Calculated properties

| Crystal | System | Functional | Remark | Δμ_spin of the ferromagnetic slab (coated − uncoated) [μB per molecule] |
|---|---|---|---|---|
| pristine (111) facet of Ni | ordered monolayer of the thiol C6H6S (R-SH → RS* + ½ H2, R = phenyl), 3.21 molecules per nm², 1 per cell | optB88-vdW on rev-vdW-DF2 geometries | not checked against measurements; uncertain by about 0.2 μB; a ring has leant over, and binds through its carbons | -1.1 |